DFT results

Q: What does DFT-PBEsol give for a (010)-oriented monoclinic Ga₅PAs₂Sb₂ surface (space group #8) (8.2-Å-thick slab)?
A: The computed VBM–CBM gap is 0.83 eV.

Task: estimate the DFT (r2SCAN) result for triclinic GeCr₂VSeS₅ (space group #1).
Answer: computed VBM–CBM gap 0.00 eV

Q: What does HISS give for a (112̄0)-oriented rhombohedral Ge₂HfTiO₆ surface (space group #160) (11.2-Å-thick slab)?
A: The computed VBM–CBM gap is 2.62 eV.

Task: estimate the HSEsol result for a (110)-oriented film of LaY₄Au₅ (ca. 10 Å thick).
Answer: computed VBM–CBM gap 0.00 eV

Task: estimate the BEEF-vdW result for tetragonal CdS (space group #136).
Answer: computed VBM–CBM gap 1.37 eV
Experimentally, CdS (P63mc) has a band gap of 2.42 eV (bulk).

Task: estimate the PBEsol+DMFT result for the (10-10) surface of Ni7Cu2 (space group P-62m) (11.7 Å film).
Answer: computed VBM–CBM gap 0.00 eV

Task: estimate the vdW-DF3-opt2 result for tetragonal PdZrSb₂ (space group #129).
Answer: computed VBM–CBM gap 0.00 eV

Q: What does MVS give for orthorhombic TaMoGe₂Si₂ (space group #38)?
A: The computed VBM–CBM gap is 0.00 eV.

Task: estimate the hybrid DFT (HSE06) result for a (100)-oriented tetragonal BaMgAu₂Zn surface (space group #119) (4.3-Å-thick slab).
Answer: computed VBM–CBM gap 0.00 eV

Task: estimate the r²SCAN-L result for Hf2InC (space group R3m).
Answer: computed VBM–CBM gap 0.00 eV
When Hf2InC (211 MAX phase, P63/mmc) is measured, the band gap is 0 eV (a metal, no gap).

Q: What does HISS+SOC give for monoclinic In₂Au₂Sn (space group #11)?
A: The computed VBM–CBM gap is 0.00 eV.

Q: What does hybrid DFT (HSE06) give for the (10-10) surface of HfCuZn (space group P-62m) (11.7 Å film)?
A: The computed VBM–CBM gap is 0.00 eV.

Q: What does hybrid DFT (HSE06) give for rhombohedral CoSi (space group #166)?
A: The computed VBM–CBM gap is 0.00 eV.

Task: estimate the HISS result for orthorhombic Au₂In₂Bi (space group #36).
Answer: computed VBM–CBM gap 0.00 eV

Task: estimate the hybrid DFT (HSE06) result for a (101̄0)-oriented trigonal Sc₃Ir₂Co surface (space group #164) (11.6-Å-thick slab).
Answer: computed VBM–CBM gap 0.00 eV

Q: What does hybrid DFT (HSE06) give for a (100)-oriented tetragonal Ta₈W surface (space group #139) (4.9-Å-thick slab)?
A: The computed VBM–CBM gap is 0.00 eV.